Simulation summary

tetragonal FeCo4Al3 (space group P4/mmm), cell parameters taken from FeCo4Ga3
functional: DFT-r2SCAN
magnetization M: 0.68 μB per atom

tetragonal RbKHgTe (space group I-4m2)
functional: PBEsol+D3(BJ)
atomic volume: 32.5 Å³ per atom

cubic TiZr3 (space group Pm-3m)
functional: DFT-PBEsol
mass density: 6.396 g/cm3
mean distance to the closest neighbouring atom: 3.090 angstrom
unit-cell parameter a: 4.370 angstrom
average distance from the Zr site to its 8 nearest neighbors: 3.090 angstrom

monoclinic VTaO5 (space group C2/c)
functional: PET-OMAD-S (machine-learned potential)
minimum optical phonon frequency ω_min at the Γ point (imaginary modes negative): 40.13 1/cm

orthorhombic LuCoZn (space group Imma)
functional: DFT-PBEsol
atomic volume: 15.3 Å³ per atom

L12 FePd3
functional: r²SCAN+rVV10
atomic volume: 14.2 Å³ per atom

monoclinic MgZnCd5O7 (space group Cm)
functional: DFT-PBEsol
atomic volume: 14.7 Å³ per atom

rhombohedral CrAlF6 (space group R-3)
functional: PBEsol+U+SOC
conduction-band effective mass: 2.54 m0

orthorhombic RbLiBr2 (space group Immm)
functional: r²SCAN+SOC
conduction-band effective mass: 0.39 m0

tetragonal LaCu2Zn2 (space group I4/mmm)
functional: DFT-r2SCAN
unit-cell parameter a: 4.118 angstrom
lattice parameter c: 10.68 angstrom
mass density: 7.280 g/cm3
mean distance to the closest neighbouring atom: 2.627 angstrom
shortest bond length from Zn to its first coordination sphere: 2.506 angstrom
longest Zn–neighbour distance in the first coordination sphere: 2.506 angstrom

tetragonal CdHgTe2 (space group P-4m2), under 8 GPa
functional: DFT-HSE06
atomic volume: 30.7 Å³ per atom

monoclinic IrSnS (space group P2_1/c)
functional: DFT-PBEsol
bulk elastic modulus: 149 GPa

BeZn3O4 (space group I-42m), at 2.5 GPa
functional: DFT-r2SCAN
remark: without LO-TO splitting
highest Γ-point phonon frequency: 692 1/cm

rhombohedral Ir4As4TeSe3 (space group R3)
functional: PET-OMAD-S (machine-learned potential)
minimum optical phonon frequency ω_min at the Γ point (imaginary modes negative): 103.9 1/cm

rhombohedral HgMnSe2 (space group R3m)
functional: DFT-r2SCAN
remark: not the ground state
mass density: 6.221 g/cm3
mean distance to the closest neighbouring atom: 2.594 angstrom
unit-cell parameter a: 4.283 angstrom
lattice parameter c: 41.67 angstrom
average distance from the Mn site to its 4 nearest neighbors: 2.575 angstrom

orthorhombic AlRh (space group Cmmm)
functional: DFT-PBEsol
dimensionless electron–phonon coupling λ_el-ph: 0.116
average distance an electron travels between collisions at 300 K: 55.73 nm